Simulation summary

compound	symmetry	case	functional	remark	result
H₃O⁺-mediated In–O bond hydrolysis in In(OH)F(H₂O)–OIn(OH)₂(H₂O) (In₂O₃ cluster model) in aqueous solution	-	explicit solvation by 3 extra waters, 1 molar etchant, hydrolytic mechanism	B3LYP-D4/C-PCM	this method missed its lab check; the metal has fewer neighbors than in many solids, so may react far more easily than its film; the metal may hold too few waters; ωB97M-V's barriers on metals are below measured ones; forms with a further bridge, which can be much lower, were left out	Gibbs energy change at 25 °C on going from the structure at the foot of the ωB97M-V barrier to the one at its top 49.2 kJ mol⁻¹
gas-phase dissociative electron attachment e⁻ + SiCpH → SiCp⁻ (rearranged) + H	-	-	CCSD(T)//ωB97X-D3(BJ)	not checked against measurements; a ground state's spin is unsure	thermochemical threshold at 0 K 2.36 eV
the gas-phase reaction SiBr(NMe2)3 → Si(NMe2)3 + Br	-	-	PBE0-D3(BJ)	-	enthalpy of bond dissociation at 298 K 415.0 kJ mol⁻¹; ΔS_rxn at 298 K and 1 bar 138 J/(mol K)
bare Au(111)	-	ordered monolayer of the carboxylic acid C9H18O2 (R-COOH → RCOO* + ½ H2, R = octyl), 4.58 molecules per nm², 1 per cell	rev-vdW-DF2	this kind of calculation missed its lab check; such changes were mostly too negative; without the herringbone reconstruction	ΔWF upon coating -0.90 eV
slab model of the monoclinic Hf₀.₅Zr₀.₅O₂ (010) surface (P21/c, free-standing, 3 cation layers)	-	Hf/Zr/Hf/Zr plane sequence, bare faces	r²SCAN+rVV10	not checked against measurements; it may have no barrier to the lower form; only metastable	⟨dM–O⟩ for μ_2-O at the higher-E_vac surface 2.00 Å; avg. O Bader charge (bound to 2 cations, higher-E_vac face) -1.25 e; ⟨dM–O⟩ for μ_3-O at the higher-E_vac surface 2.14 Å; avg. O Bader charge (bound to 3 cations, higher-E_vac face) -1.30 e; ⟨dM–O⟩ for μ_4-O at the higher-E_vac surface 2.23 Å; avg. O Bader charge (bound to 4 cations, higher-E_vac face) -1.35 e
antipolar orthorhombic (Pbca) HfO2 with Y on 18.8% of the cation sites and compensating vacancies on 4.69% of the O sites	-	stress-free, one quasi-random Hf26Y6O61 cell	r²SCAN+rVV10	a more distorted form of the stress-free antipolar phase is lower	average Bader charge per Y atom 2.25 e; average Bader charge per Hf atom 2.72 e; average Bader charge per O atom -1.38 e
trinickel silicide (Ni₃Si)	Pm3̄m, No. 221	1/2[110](001) slip, slip between atomic layers separated by 1.73 Å	PBEsol on r²SCAN geometries	not checked against measurements	γus (normal relaxation only) 1628 mJ/m²; generalized stacking fault energy (GSFE) at the end of the slip path, relaxed only normal to the fault plane 626 mJ/m²
β-Ga2O3	C2/m	Ta on Ga's site, in its lowest form at each charge	DD-r²SCAN	not checked against measurements	transition level ε(+2/+1) measured from the VBM 4.47 eV; pressure coefficient of ε(+2/+1) − EV 2 meV/GPa; rate of change with pressure of EC − ET for the (+2/+1) level 42 meV/GPa
zincblende silicon carbide	-	substitutional Cr impurity at the Si site, neutral defect with 2 unpaired electrons, concentration 1 × 10²⁰ cm⁻³	HSE06 (partly with r²SCAN force constants) + T-matrix and Boltzmann transport	the same calculation in r2SCAN missed its lab check; leaves out scattering by the defect's spin or reorientation; may not be converged in the phonon mesh; from a small supercell, whose images affect the defect strongly	reduction in lattice thermal conductivity at 300 K 45 %; extra thermal resistivity at T = 300 K 1.5 m K/kW
wurtzite AlN alloyed with Ca at 8.33% of the metal sites and O at 8.33% of the non-metal sites	-	fully relaxed, single Al₄₄Ca₄N₄₄O₄ SQS, single domain	LDA	not checked against measurements	elastic tensor component C11 348 GPa; elastic tensor component C12 145 GPa; elastic tensor component C13 116 GPa; elastic tensor component C33 305 GPa; elastic tensor component C44 102 GPa
baddeleyite-type hafnium oxide	-	N interstitial paired with the N interstitial, charge -1, spin 1/2, about Ci symmetry, nucleus: O with 4 Hf at 2.13 to 2.35 Å, 2.57 Å from the atom with the most spin, mean of 2 alike	HSE	-	isotropic hyperfine parameter a for ¹⁷O -0.55 MHz; anisotropic ¹⁷O hyperfine coupling constant b (A∥ = a + 2b) -0.48 MHz; ¹⁷O quadrupole coupling constant 0.59 MHz; EFG asymmetry parameter η 0.29; integrated spin magnetization in the atom's Voronoi volume 0.002 electrons
an O vacancy holding one H in amorphous In-Ga-Zn oxide (In:Ga:Zn = 2:3:1)	-	charge -1, with H bonded to Ga at 1.53 Å, and 2.59 Å from the nearest O	r²SCAN	a learned potential made the glass; this method's wavenumbers just missed their lab check	largest harmonic wavenumber of the hydrogen vibrations 2050 cm^-1; q_Bader(H) -0.33 e
surface-bound Mo(NH₃)Cl on (001)-oriented, Mo/N-terminated beta-phase Mo₂N	-	-	rev-vdW-DF2	-	minimum Mo-Mo bond length between adsorbate and surface 2.48 Å; nearest surface Mo distance from adsorbate Cl 2.52 Å; d_Mo–Cl of the adsorbed species 2.51 Å; d_Mo–N of the adsorbed species 2.25 Å; d_N–H of the adsorbed species 1.02 Å
interstitial hydrogen in amorphous indium gallium zinc oxide (In:Ga:Zn = 4:1:1)	-	mean of the values at the individual sites	DD-PBE0	a learned potential made the glass; not checked against measurements; in r2SCAN it would probably ionise first at some sites	minimum single-hop migration barrier of H among metal sites, q = -1 0.89 eV
Al(CH₃CH(CH₂)CH₃)Br₂(ad) dissociation to AlBr₂(ad) + CH₃CH(CH₂)CH₃(ad) over Al₃Ti(110) (Al termination)	-	-	rev-vdW-DF2	-	stretched Al-C bond length in the TS geometry (bond breaking) 2.18 Å; ν‡ (magnitude of the imaginary frequency, fixed slab) 25 cm^-1; Q_ads^TS (Bader, net) -1.21 e; zero-point energy correction to the forward activation energy -0.02 eV
one hafnium atom on an unsupported InSe monolayer with one selenium vacancy on the upper side	-	relaxed adsorption geometry, approach from above, periodic sheet of 63 atoms	HSE06+rVV10 on r²SCAN+rVV10 geometries	-	top filled electronic level, measured from the vacuum level on the side where the atom sits -5.40 eV; LUMO level, with the atom-side vacuum level as zero -3.95 eV
gas-phase dissociation Mo(NtBu)2Br⁻ → Mo(NtBu)2 + Br⁻	-	-	ωB97M-V//ωB97X-D3(BJ)	not checked against measurements; a ground state's spin is unsure	energy of dissociation at 0 K 2.63 eV
boron carbide (B₄C)	Cm, No. 8	F interstitial	DD-RSH-CAM	-	nearest-neighbour F–B distance, charge state +1 1.36 Å; nearest-neighbour F–B distance, charge state -1 1.34 Å
the reaction CH3C(CH2)NH2* → CH2C(CH2)NH2* + H* on Ni-terminated δ-Ni2Si(100) (axes b < a < c)	-	-	RPBE//rev-vdW-DF2	-	activation energy from the adsorbed reactant 0.92 eV; Ea,app (from the gas-phase reactant) 0.10 eV
a-SiOₓ, x = 1.5, with a single Al interstitial	-	defect charge +2, energetically preferred site of each cell, arithmetic mean over cells	r²SCAN	this method missed its lab check; the glass is a bond-switching model; charge or spin leaves the guest in some cells	nearest-neighbour distance from Al 1.68 Å
cobalt monosilicide (CoSi)	P2₁3, No. 198	free-standing (100) nanofilm (thickness 0.66 nm), thickness: 12 atomic layers, both terminations: Co/Si, cut 0.87 Å above the next Co/Si layer, top-face adsorbate: O (ordered, 5.2 atoms/nm²), T: 300 K, current: in-plane <100> axis of lower conductance	RPBE on rescaled r²SCAN geometries	not checked against measurements; for the clean film: functionals differ widely on its moments; for the clean film: very sensitive to the Fermi level	ballistic conductance ratio G/G_clean (same crystallographic direction) 0.628
clean AlN(101̄0)	-	etch step *NH2 + *NH → *N + NH3(g) (NH3 forming from NH2 and a neighbouring NH; once the site has reacted with 3 HCl), 0.93 nm² slab cell	ωB97M-V//r²SCAN+rVV10	not checked against measurements; other bonds change too; the initial surface may have a lower form	reaction energy to separated products at the most favorable site found 3.50 eV
gas-phase ion-pair formation e⁻ + SiF2(OEt) → SiF2⁻ + OEt⁺ (rearranged) + e⁻	-	-	B2GP-PLYP-D3(BJ)//ωB97X-D3(BJ)	not checked against measurements	thermochemical threshold at 0 K 8.94 eV
clean Rh(111)	-	C atom (in C5O5W; bonded to O and W, and to Rh of the surface; one of 2 alike) of the adsorbed product of the step W(CO)5* → W(CO)4* + CO* (earlier: W(CO)6 dissociates at its bond to CO), adsorbed at a surface density of 1.01 × 10¹⁴ per cm²	r²SCAN on r²SCAN+rVV10 geometries	the product may have lower forms	ground-state q_Bader(C) 0.76 e; final-state Bader charge of C, including the core-hole charge 0.11 e; Bader electrons gained by the adsorbate upon core-hole creation (overestimates the charge transfer) 1.02